Simulation summary

Within r2SCAN, BaSr3In4As2P2 (space group Cm) (2 + 2 superlattice) is found to have a mean distance from P to its nearest neighbour of 2.469 Å and a mean distance from As to its nearest neighbour of 2.539 Å. NbAsP (space group P2/c) (2 + 2 superlattice) was studied in r2SCAN, where its mean distance from P to its nearest neighbour equals 2.433 Å and its mean distance from As to its nearest neighbour equals 2.530 Å.